Simulation summary

Within r²SCAN, the B–H complex (B<sub>In</sub>–H<sub>i</sub>) in ZB InP (charge state +1, C_3v symmetry) is found to have a bond length H-P (at the defect, 64-site cell, one k-point) of 1.415 Å, a mean distance from B to 3 P neighbours (for the defect's B, 64-site cell, one k-point) of 1.971 Å and a net spin moment of 0 μB.